Computed values

Nd2NiPd (Pnma), (010) surface
functional: RPBE
energy of carbon adsorption with the revised Perdew–Burke–Ernzerhof (RPBE) functional: 2.18 eV

(001) Bi2NiEr2 surface (P-4m2)
functional: RPBE
energy of carbon adsorption with the revised Perdew–Burke–Ernzerhof (RPBE) functional: 3.97 eV
E_ads of CH3 (RPBE): 1.18 eV
ΔE_C* − ΔE_CH3* from RPBE: 2.79 eV

(100) RhGeP surface (P21/c)
functional: RPBE
energy of carbon adsorption with the revised Perdew–Burke–Ernzerhof (RPBE) functional: 3.90 eV
E_ads of CH3 (RPBE): 0.60 eV
ΔE_C* − ΔE_CH3* from RPBE: 3.29 eV

(13-1) Ni5V surface (C2/m)
functional: RPBE
energy of carbon adsorption with the revised Perdew–Burke–Ernzerhof (RPBE) functional: 2.22 eV
energy of oxygen adsorption with the revised Perdew–Burke–Ernzerhof (RPBE) functional: -0.86 eV
RPBE adsorption energy difference E_ads(C) − E_ads(O): 3.08 eV

(100) RhNiSb2Te2 surface (P21)
functional: RPBE
energy of carbon adsorption with the revised Perdew–Burke–Ernzerhof (RPBE) functional: 4.18 eV

(001) Bi2Pt6P surface (I4/mmm)
functional: RPBE
energy of carbon adsorption with the revised Perdew–Burke–Ernzerhof (RPBE) functional: 3.54 eV
E_ads of CH3 (RPBE): 1.12 eV
ΔE_C* − ΔE_CH3* from RPBE: 2.42 eV

(210) NiMoSi surface (Pnma)
functional: RPBE
energy of carbon adsorption with the revised Perdew–Burke–Ernzerhof (RPBE) functional: 2.30 eV
energy of oxygen adsorption with the revised Perdew–Burke–Ernzerhof (RPBE) functional: -0.62 eV
RPBE adsorption energy difference E_ads(C) − E_ads(O): 2.92 eV

(001) Rh2YGe2 surface (I4/mmm)
functional: RPBE
energy of carbon adsorption with the revised Perdew–Burke–Ernzerhof (RPBE) functional: 3.09 eV
E_ads of CH3 (RPBE): 0.63 eV
ΔE_C* − ΔE_CH3* from RPBE: 2.45 eV

(210) InRhLu surface (Pnma)
functional: RPBE
energy of carbon adsorption with the revised Perdew–Burke–Ernzerhof (RPBE) functional: 3.13 eV

(112) SnPbAgPtLa surface (P4/nmm)
functional: RPBE
remark: relaxed again to a volume 8% larger than its try's
energy of carbon adsorption with the revised Perdew–Burke–Ernzerhof (RPBE) functional: 3.39 eV
E_ads of CH3 (RPBE): 1.09 eV
ΔE_C* − ΔE_CH3* from RPBE: 2.31 eV

(21-1) InPt2Pd2 surface (C2/m)
functional: RPBE
energy of carbon adsorption with the revised Perdew–Burke–Ernzerhof (RPBE) functional: 2.35 eV

(112) Zn2IrNi2 surface (C2/m)
functional: RPBE
energy of carbon adsorption with the revised Perdew–Burke–Ernzerhof (RPBE) functional: 2.12 eV

MgPd2 (Pnma), (210) surface
functional: RPBE
energy of carbon adsorption with the revised Perdew–Burke–Ernzerhof (RPBE) functional: 2.64 eV

(111) AuCu6Rh surface (Fm-3m)
functional: RPBE
energy of carbon adsorption with the revised Perdew–Burke–Ernzerhof (RPBE) functional: 2.63 eV

Pd6Si2P (P-62m), (11-21) surface
functional: RPBE
energy of carbon adsorption with the revised Perdew–Burke–Ernzerhof (RPBE) functional: 3.33 eV
E_ads of CH3 (RPBE): 0.63 eV
ΔE_C* − ΔE_CH3* from RPBE: 2.70 eV

(010) NiVB surface (Cmcm)
functional: RPBE
energy of carbon adsorption with the revised Perdew–Burke–Ernzerhof (RPBE) functional: 1.34 eV
energy of oxygen adsorption with the revised Perdew–Burke–Ernzerhof (RPBE) functional: -0.60 eV
RPBE adsorption energy difference E_ads(C) − E_ads(O): 1.95 eV

(0001) CuCo2Ge surface (P-3m1)
functional: RPBE
energy of carbon adsorption with the revised Perdew–Burke–Ernzerhof (RPBE) functional: 4.59 eV
E_ads of CH3 (RPBE): 1.09 eV
ΔE_C* − ΔE_CH3* from RPBE: 3.51 eV

(001) InPd2La2 surface (P4/mbm)
functional: RPBE
energy of carbon adsorption with the revised Perdew–Burke–Ernzerhof (RPBE) functional: 1.83 eV

(101) ZnRhLa surface (Pnma)
functional: RPBE
energy of carbon adsorption with the revised Perdew–Burke–Ernzerhof (RPBE) functional: 2.40 eV

EuCuP (P63/mmc), (0001) surface
functional: RPBE
energy of carbon adsorption with the revised Perdew–Burke–Ernzerhof (RPBE) functional: 3.53 eV

(001) Pt3PaGe surface (P4mm)
functional: RPBE
energy of carbon adsorption with the revised Perdew–Burke–Ernzerhof (RPBE) functional: 3.03 eV

(101) Re3Nd2Si5 surface (P4/mnc)
functional: RPBE
energy of carbon adsorption with the revised Perdew–Burke–Ernzerhof (RPBE) functional: 2.25 eV
energy of oxygen adsorption with the revised Perdew–Burke–Ernzerhof (RPBE) functional: -1.77 eV
RPBE adsorption energy difference E_ads(C) − E_ads(O): 4.02 eV

(010) Ga5Rh4 surface (C2/m)
functional: RPBE
energy of carbon adsorption with the revised Perdew–Burke–Ernzerhof (RPBE) functional: 3.23 eV
E_ads of CH3 (RPBE): 0.98 eV
ΔE_C* − ΔE_CH3* from RPBE: 2.24 eV

ErNiBC (P4/nmm), (001) surface
functional: RPBE
energy of carbon adsorption with the revised Perdew–Burke–Ernzerhof (RPBE) functional: 2.38 eV
energy of oxygen adsorption with the revised Perdew–Burke–Ernzerhof (RPBE) functional: -0.35 eV
RPBE adsorption energy difference E_ads(C) − E_ads(O): 2.73 eV

(100) Mo2As3 surface (C2/m)
functional: RPBE
energy of carbon adsorption with the revised Perdew–Burke–Ernzerhof (RPBE) functional: 3.20 eV
energy of oxygen adsorption with the revised Perdew–Burke–Ernzerhof (RPBE) functional: 0.70 eV
RPBE adsorption energy difference E_ads(C) − E_ads(O): 2.49 eV

(0001) AgEuP surface (P63/mmc)
functional: RPBE
energy of carbon adsorption with the revised Perdew–Burke–Ernzerhof (RPBE) functional: 3.72 eV

(013) Ni3Co5Si4 surface (Pm)
functional: RPBE
energy of carbon adsorption with the revised Perdew–Burke–Ernzerhof (RPBE) functional: 2.02 eV
energy of oxygen adsorption with the revised Perdew–Burke–Ernzerhof (RPBE) functional: -0.30 eV
RPBE adsorption energy difference E_ads(C) − E_ads(O): 2.32 eV

SmPd2Au3 (Imm2), (011) surface
functional: RPBE
energy of carbon adsorption with the revised Perdew–Burke–Ernzerhof (RPBE) functional: 4.31 eV
E_ads of CH3 (RPBE): 0.98 eV
ΔE_C* − ΔE_CH3* from RPBE: 3.33 eV

(101) Sn2AgPtLa surface (P4/nmm)
functional: RPBE
energy of carbon adsorption with the revised Perdew–Burke–Ernzerhof (RPBE) functional: 3.07 eV
E_ads of CH3 (RPBE): 0.93 eV
ΔE_C* − ΔE_CH3* from RPBE: 2.15 eV

(131) CuRhNdGe2 surface (Cmme)
functional: RPBE
energy of carbon adsorption with the revised Perdew–Burke–Ernzerhof (RPBE) functional: 3.16 eV
E_ads of CH3 (RPBE): 0.90 eV
ΔE_C* − ΔE_CH3* from RPBE: 2.26 eV

(013) NiCoSi surface (Pnma)
functional: RPBE
energy of carbon adsorption with the revised Perdew–Burke–Ernzerhof (RPBE) functional: 2.27 eV
energy of oxygen adsorption with the revised Perdew–Burke–Ernzerhof (RPBE) functional: -0.16 eV
RPBE adsorption energy difference E_ads(C) − E_ads(O): 2.43 eV

Ni3B (Pnma), (011) surface
functional: RPBE
energy of carbon adsorption with the revised Perdew–Burke–Ernzerhof (RPBE) functional: 2.10 eV
energy of oxygen adsorption with the revised Perdew–Burke–Ernzerhof (RPBE) functional: -0.11 eV
RPBE adsorption energy difference E_ads(C) − E_ads(O): 2.21 eV